First-principles data

Crystal  Space group  Case  Method  Remark  Substitution energy [eV]
Rh$_7$Ni$_2$  P$\bar{3}$1m  iron atom occupying a nickel lattice site (Fe$_{Ni}$), substituted fraction x = 1/6  HSE06  doubtful  -0.6
Sn2Si3  Cm  In substituting for Sn (site 1 of 4), 1 in 12  r2SCAN+SOC  doubtful: it includes the strain energy of another functional's geometry  0.2
Co2Al3  I4/mmm  Mn substituting for Co, 1 in 10  r²SCAN  -  0.9
Hf$_2$Ge  I4/mcm  potassium atom occupying a hafnium lattice site (K$_{Hf}$), substituted fraction x = 1/16  r²SCAN  -  5.3
ordered In$_{0.4}$Al$_{0.6}$P  C2  cadmium atom occupying an indium lattice site (Cd$_{In}$), substituted fraction x = 1/6  PBEsol  -  1.2
hexagonal-diamond Ge  -  gold substitutional (Au$_{Ge}$), substituted fraction x = 1/48  r2SCAN+rVV10+SOC  doubtful: it includes the strain energy of another functional's geometry  1.2
MgNbIrNi  F$\bar{4}$3m  cobalt atom occupying an iridium lattice site (Co$_{Ir}$), substituted fraction x = 1/8  PET-OMat-S (machine-learned potential)  -  1.0
chalcopyrite MgSiP$_2$  -  silver atom occupying a magnesium lattice site (Ag$_{Mg}$), substituted fraction x = 1/10  r2SCAN+D3(BJ)-ATM  -  2.3
Cd$_3$Zn$_4$Se$_7$  R3  mercury atom occupying a cadmium lattice site (Hg$_{Cd}$), substituted fraction x = 1/6  HSE06  -  0.9
tetragonal perovskite PbTiO$_3$  -  manganese atom occupying a titanium lattice site (Mn$_{Ti}$), substituted fraction x = 1/8  r2SCAN+rVV10  -  4.4
Ge2Bi2Te5  P1  Br substituting for Te (site 10 of 10), 1 in 20  PBEsol  -  -0.5
chalcopyrite ZnGeP$_2$  I$\bar{4}$2d  tungsten atom occupying a germanium lattice site (W$_{Ge}$), substituted fraction x = 1/10  MACE-MPA-0 (machine-learned potential)  -  1.3
L12 NbRu$_3$  -  scandium atom occupying a niobium lattice site (Sc$_{Nb}$), substituted fraction x = 1/8  r2SCAN+rVV10  doubtful  0.5
ScGe$_2$  Cmcm  gallium atom occupying a germanium lattice site (Ga$_{Ge}$) (next to 2 Ge and 6 Sc), substituted fraction x = 1/36  AM05  doubtful: it includes the strain energy of another functional's geometry  0.4
RbK2TeH  P4/mmm  Se substituting for Te, 1 in 8  PBEsol+D3(BJ)  doubtful: it includes the strain energy of another functional's geometry  0.0
Ni$_9$Sn$_2$Sb  P4/mmm  iron atom occupying a nickel lattice site (Fe$_{Ni}$) (site 4 of 4), substituted fraction x = 1/36  PBEsol  -  0.7
Li$_2$O  Fm$\bar{3}$m  silver atom occupying a lithium lattice site (Ag$_{Li}$), substituted fraction x = 1/32  MS-B86bl  doubtful: it includes the strain energy of another functional's geometry  4.1
ordered Ga$_{1.5}$Al$_{0.5}$NP  P3m1  oxygen atom occupying a nitrogen lattice site (O$_{N}$) (next to 1 Al and 3 Ga), substituted fraction x = 1/8  SCAN  doubtful: it includes the strain energy of another functional's geometry  -1.7
stannite Cu2ZnGeS4  I-42m  In substituting for Ge, 1 in 5  r²SCAN  -  -0.5
ordered Mg$_{0.5}$Cd$_{0.25}$Hg$_{0.25}$Se  I$\bar{4}$2m  bismuth atom occupying a selenium lattice site (Bi$_{Se}$), substituted fraction x = 1/16  TM  doubtful: it includes the strain energy of another functional's geometry  2.8
chalcopyrite MgSiAs$_2$  -  cobalt atom occupying a silicon lattice site (Co$_{Si}$), substituted fraction x = 1/10  MACE-MPA-0 (machine-learned potential)  -  1.3
HfFeAl$_5$  P4/mmm  zinc atom occupying an iron lattice site (Zn$_{Fe}$), substituted fraction x = 1/4  r²SCAN  -  1.1
Ni$_8$AgCu$_4$Sn$_3$  Pmmm  gallium atom occupying a nickel lattice site (Ga$_{Ni}$) (next to 2 Ag, 4 Cu, 4 Ni and 2 Sn), substituted fraction x = 1/16  r2SCAN+rVV10  -  0.1
Sr$_2$Cu$_3$O$_5$  Cmmm  indium atom occupying a copper lattice site (In$_{Cu}$) (site 1 of 2), substituted fraction x = 1/12  PBEsol  -  -0.8